First-principles data

According to LDA, the (100) surface of Cu2FeSnS4 [I-42m] (5.4 Å film) (remark: not the ground state) has a net spin moment of 0.42 μ_B/atom.
At the HSE06 level, the (101) surface of Mn2Co4Ga2C [I4/mmm] (8.4 Å film) shows a net spin moment of 1.33 μ_B/atom.
According to HSEsol, an ultrathin sheet of HfZrVS6 [Cm, No. 8] (1 monolayer) has a net spin moment of 0.11 μ_B/atom.
According to PBEsol, the (001) surface plane of VSnS4 [P21/c, No. 14] (6.2-Å-thick slab) has a net spin moment of 0.17 μ_B/atom.
According to HSE06, the (11-20) surface plane of Fe5Ge [P-3m1, No. 164] (8.0-Å-thick slab) has a net spin moment of 2.36 μ_B/atom.
At the HSE06 level, a (110) thin film of Mn2FeGa (thickness ≈ 8 Å, Sn substituted for the outermost Ga) shows a net spin moment of 2.49 μ_B/atom.
According to LDA, the (100) surface of MoRh2Co [I4/mmm] (5.6 Å film) has a net spin moment of 0.36 μ_B/atom.
According to LDA, the (110) surface plane of FePdNi4 [C2/m, No. 12] (12.8-Å-thick slab) has a net spin moment of 0.95 μ_B/atom.
According to BEEF-vdW, the (010) surface plane of CoFe2Se4 [C2/m, No. 12] (3.5-Å-thick slab) (remark: doubtful) has a net spin moment of 0.38 μ_B/atom.
At the HSEsol level, the (010) surface plane of Rb2NaMnO4 [P21/m, No. 11] (11.9-Å-thick slab) shows a net spin moment of 0.25 μ_B/atom.
According to PBEsol, Ag2CrO2 [P-3m1, No. 164] has a net spin moment of 0.54 μ_B/atom.
According to LDA, the (100) surface of CeCoSb2 [P4/nmm] (8.6 Å film) has a net spin moment of 0.00 μ_B/atom.